DFT results

formula; system; theory; remark; result
the reaction Rh(CH2CHCH2)3* + H* → Rh(CH2CHCH2)2* + CH3CHCH2* on Rh(111); -; harmonic transition-state theory on RPBE//rev-vdW-DF2; "the barrier may be far too high, as the path may not begin at the reactant's lowest pose; only an estimate, as no saddle converged"; "log₁₀(k1/s⁻¹), forward step, per site with θ = 1 for each adsorbed reactant, T = 200 °C 12.4; log₁₀(k1/s⁻¹), forward step, per site with θ = 1 for each adsorbed reactant, T = 300 °C 12.6; log₁₀(k1/s⁻¹), forward step, per site with θ = 1 for each adsorbed reactant, T = 400 °C 12.7; log10 of the site-normalized backward rate constant in s⁻¹ at unit coverages, 300 °C -1.7"
reaction MoH2(EtCp)2* → MoH(EtCp)2* + H* on Mo(110) precovered with 9.1 NH per nm²; A = 1.75 nm²; harmonic transition-state theory on rev-vdW-DF2; "this method missed its lab check on clean surfaces' barriers; the layer rearranges into a higher form than its reference, and a lower one may exist; an adsorbate's ring lies on the surface, and has nearly left its metal; the layer has a lower arrangement that the search missed; the barrier may be far too high, as the path may not begin at the reactant's lowest pose; may be too fast, as any rise to the separated fragments isn't counted"; "log10 kf(200 °C) in s⁻¹ 9.6; log10 kf(300 °C) in s⁻¹ 10.2; log10 kf(400 °C) in s⁻¹ 10.7"
SiHCH3* → SiCH3* + H* on the Mo/Si-terminated (110) surface of tetragonal MoSi2; -; harmonic transition-state theory on rev-vdW-DF2; "this method missed its lab check on barriers; no saddle was found on the path"; "log10 kf(200 °C) in s⁻¹ 13.0; log10 kf(300 °C) in s⁻¹ 13.1; log10 kf(400 °C) in s⁻¹ 13.1; log10 of the site-normalized backward rate constant in s⁻¹ at unit coverages, 300 °C 12.9"
Ir(CH2CHCH2)(CO)3(ads) → Ir(CH2CCH2)(CO)3(ads) + H(ads) on Ir(211) at a H precoverage of 5.5 nm⁻²; A = 1.82 nm²; harmonic transition-state theory on RPBE//rev-vdW-DF2; "an adsorbed state may be short-lived; it may split as it lands; may be too fast, as any rise to the separated fragments isn't counted"; "log10 kf(200 °C) in s⁻¹ 5.6; log10 kf(300 °C) in s⁻¹ 6.7; log10 kf(400 °C) in s⁻¹ 7.5"
the reaction Ru(CH2CHCH2)2* → Ru(CH2CHCH2)(CH2CCH2)* + H* on Ru(0001); -; harmonic transition-state theory on optB88-vdW//rev-vdW-DF2; the same calculation in rev-vdW-DF2 missed its lab check on barriers; "log10 kf(200 °C) in s⁻¹ 9.1; log10 kf(300 °C) in s⁻¹ 9.8; log10 kf(400 °C) in s⁻¹ 10.3; log10 of the site-normalized backward rate constant in s⁻¹ at unit coverages, 300 °C 6.0"
CHCN(a) → CH(a) + CN(a), RuAl(110), Al/Ru termination; -; harmonic transition-state theory on rev-vdW-DF2; this method missed its lab check on barriers; "log10 kf(200 °C) in s⁻¹ 8.3; log10 kf(300 °C) in s⁻¹ 9.2; log10 kf(400 °C) in s⁻¹ 9.8; log10 of the site-normalized backward rate constant in s⁻¹ at unit coverages, 300 °C 1.1"
the reaction SiCl2F* → SiCl2* + F* on Si-terminated ZrSi2(021) (axes c < a < b); -; harmonic transition-state theory on RPBE//rev-vdW-DF2; -; "log10 kf(200 °C) in s⁻¹ 0.2; log10 kf(300 °C) in s⁻¹ 2.3; log10 kf(400 °C) in s⁻¹ 3.8; log10 of the site-normalized backward rate constant in s⁻¹ at unit coverages, 300 °C 1.3"
surface decomposition of C2H5* to C2H4* + H* on the Al termination of Ni2Al3(10-11); -; harmonic transition-state theory on rev-vdW-DF2; this method missed its lab check on barriers; "log10 kf(200 °C) in s⁻¹ 0.9; log10 kf(300 °C) in s⁻¹ 3.0; log10 kf(400 °C) in s⁻¹ 4.5; log10 of the site-normalized backward rate constant in s⁻¹ at unit coverages, 300 °C 0.8"